First-principles data

| compound | space group | case | theory | result |
|---|---|---|---|---|
| KSr5Ti4TaVN12 | P4mm | double counting: fixed, bands: r2scan, kelvin: 600 | r²SCAN+DMFT at 600 K with a fixed double counting, paramagnetic | energy gap from paramagnetic DMFT 0.0 eV; maximum persistent local moment μ_loc (one Cartesian component, paramagnetic DMFT) 0.52 Bohr magnetons; largest equal-time local moment ⟨m_z²⟩^(1/2) from dynamical mean-field theory (DMFT) 1.66 Bohr magnetons |
| Ta3Nb2Ir15 | P4/mmm, #123 | - | DFT (r2SCAN) | B0 346 GPa |